First-principles data

Sb₂Te₂S, nanosheet by HSE06@PBE → E_vac − E_VBM 5.02 eV